r2SCAN with HSE06's shift run on amorphous Si77Mg23 oxynitride with 48% N (remark: a learned potential made the glass) finished: computed Tauc gap = 5.06 eV, refractive index at 633 nm = 1.770